DFT results

alpha-aluminum(III) oxide [#167], Cu on the Al site, charge 0, spin 1, about C3 symmetry, nucleus: Al with 6 O at 1.84 to 1.98 Å, 3.24 Å from the atom with the most spin, mean of 3 alike by hybrid DFT (HSE06) (remark: the isotropic part lacks core polarization) => aluminum-27 A-tensor principal value closest to zero -0.76 MHz, intermediate-magnitude principal value of the ²⁷Al hyperfine tensor -2.01 MHz, ²⁷Al principal hyperfine constant A_ii (largest in magnitude) -2.37 MHz